Simulation summary

Q: What does HSE give for the (11-20) surface of Hf2CSe (space group R3m) (5.1 Å film)?
A: The electron affinity χ is 3.52 eV.

Task: estimate the HSEsol result for the (010) surface of ordered AlP0.25As0.25Sb0.5 (space group Cm, no. 8) (t_film = 10.4 Å).
Answer: electron affinity χ 4.38 eV

Q: What does LDA give for the (11-20) surface of Y2NiZnO6 (space group R-3, no. 148) (t_film = 8.1 Å)?
A: The electron affinity χ is 6.17 eV.

Q: What does r²SCAN give for the (100) surface of Ag3AsSe4 (space group Pmn2_1, no. 31) (t_film = 8.0 Å)?
A: The electron affinity χ is 3.79 eV.

Task: estimate the HSE12s result for the (11-20) surface of Na3LaCl6 (space group R-3) (10.5 Å film).
Answer: electron affinity χ 2.15 eV

Task: estimate the r²SCAN result for the (100) surface of barium molybdate (space group P2_1/m, no. 11) (t_film = 13.8 Å).
Answer: electron affinity χ 1.78 eV

Q: What does PBEsol+D3(BJ) give for the (100) surface of Sr4SbTe2Cl (space group I4/mmm, no. 139) (t_film = 13.0 Å)?
A: The electron affinity χ is 1.97 eV.

Task: estimate the mTASK result for the (100) surface of ordered Ga0.5Al0.5As0.5Sb0.5 (space group Pmm2, no. 25) (t_film = 10.5 Å).
Answer: electron affinity χ 3.64 eV

Task: estimate the r²SCAN result for a (010)-cut slab of Ga3Al2NP4 (slab thickness of about 8 Å, indexed in the ordered cell, P atoms nearest the surface replaced with Sb).
Answer: electron affinity χ 3.79 eV

Q: What does r2SCAN+D4 give for the (110) surface of ordered Sr0.8Ca0.2Te (space group I4/mmm, no. 139) (t_film = 9.8 Å)?
A: The electron affinity χ is 2.42 eV.

Q: What does HISS give for a (10-11)-cut slab of AlP3 (t ≈ 10 Å, outermost Al atoms replaced with In) (remark: doubtful: this k-mesh is coarse for a metal)?
A: The electron affinity χ is 3.54 eV.

Q: What does HSE give for the (010) surface of Cs2CdAsH (space group P21/m) (6.7 Å film)?
A: The electron affinity χ is 1.31 eV.